{"compound": "(101) surface of low cristobalite (SiO₂) carrying 2.4 Me3SiO and 2.4 OH groups per nm²", "system": "band of the bend of OH bonded to Si (mixed with the rock of CH3 bonded to Si; 2 modes per cell) at the reacting site before the step O-H* + HfCl4 → O-HfCl3* + HCl, slab model with a cell area of 1.6 nm²", "method": "rev-vdW-DF2", "remark": "not checked against measurements; one of several forms of this termination", "infrared intensity (per cell, field normal to the surface) [km/mol]": 200}